Calculated properties

At the DFT-HSE06 level, the $\mathrm{Be_{Al}}$–$\mathrm{Mg_{Al}}$ pair in wurtzite aluminum nitride (space group #186) (charge -1, spin 1/2, about Cs symmetry, nucleus: Be with 4 N at 1.79 to 1.85 Å, part of the defect, 1.83 Å from the atom with the most spin) shows an isotropic ⁹Be hyperfine coupling a of 4.55 MHz, an axial ⁹Be hyperfine coupling b (A∥ = a + 2b) of -0.89 MHz, a quadrupole coupling eQVzz/h of ⁹Be of 0.45 MHz, a field-gradient asymmetry η of 0.56, a net spin on the atom (in its Voronoi cell) of -0.005 electrons and a net s spin on the atom (in its PAW sphere) of -0.003 electrons.

According to PBEsol on HSE06 geometries, the $\mathrm{Al_{Si}}$–$\mathrm{Be_{Si}}$ pair in 4H-silicon carbide (4H polytype, charge -1, spin 1, on the hexagonal site of Si and the hexagonal site of Si, about C1 symmetry, nucleus: Be with 3 C at 1.78 to 1.90 Å, part of the defect, 2.19 Å from the atom with the most spin) (remark: the ground state is unsure) has an isotropic ⁹Be hyperfine coupling a of 1.31 MHz, an axial ⁹Be hyperfine coupling b (A∥ = a + 2b) of 0.52 MHz and a net spin on the atom (in its Voronoi cell) of 0.094 electrons.

At the DFT-HSE06 level, the $\mathrm{Be_{Ga}}$–$\mathrm{S_{O}}$ pair in monoclinic gallium oxide (charge 0, spin 1/2, on the Ga site with 4 O at a mean 1.84 Å and the O site with 3 Ga at a mean 1.91 Å, about Cs symmetry, nucleus: Be with 3 O at 1.61 to 1.62 Å and 1 S at 2.17 Å, part of the defect, 2.17 Å from the atom with the most spin) (remark: this charge is never the stable one) shows an isotropic ⁹Be hyperfine coupling a of 1.71 MHz, an axial ⁹Be hyperfine coupling b (A∥ = a + 2b) of -0.64 MHz, a quadrupole coupling eQVzz/h of ⁹Be of 1.42 MHz, a field-gradient asymmetry η of 0.04, a net spin on the atom (in its Voronoi cell) of 0.006 electrons and a net s spin on the atom (in its PAW sphere) of -0.001 electrons.